Simulation summary

With DFT (PBEsol), we obtain for Bi substituting for Ge in Sc4Ru7Ge6 [Im-3m] (1 in 12) a substitution energy E_sub of 1.4 eV. Calculations on Cl substituting for S in stannite Cu2ZnSiS4 [I-42m] (1 in 16) with hybrid DFT (HSE06) (remark: doubtful) yield a substitution energy E_sub of 2.2 eV. With r²SCAN+SOC, we obtain for substitutional Ta on the Ti site (Ta_Ti) (3-fold site) in Hf2Ti3Al2C3 [R-3m, No. 166] (1/12 substitution) (remark: doubtful: it includes the strain energy of another functional's geometry) a substitution energy E_sub of 0.1 eV. With MACE-MPA-0 (machine-learned potential), we obtain for substitutional Y on the Sr site (Y_Sr) in Sr3FeN3 [P6_3/m, No. 176] (1/12 substitution) a substitution energy E_sub of -0.7 eV.